With HISS, we obtain for a •N≡Si2Al dangling bond with an added F, near the interface of Si<sub>3</sub>N<sub>4</sub> on polar-face Al<sub>0.25</sub>Ga<sub>0.75</sub>N (d = 1.1 Å into a-Si<sub>3</sub>N<sub>4</sub> from the metal-polar (0001) Al<sub>0.25</sub>Ga<sub>0.75</sub>N interface (#1)) (remark: one site in one model; shallow levels aren't counted; a lower structure may be missing; the passivant doesn't stay bonded at the defect; the defect moves or rebonds away from this site; a nearby site is lower; a lower state of another sort isn't counted) a stable charge state at the VBM of Al<sub>0.25</sub>Ga<sub>0.75</sub>N of 0.00 e and an equilibrium charge state with E<sub>F</sub> at the conduction band edge of Al<sub>0.25</sub>Ga<sub>0.75</sub>N of -2 e.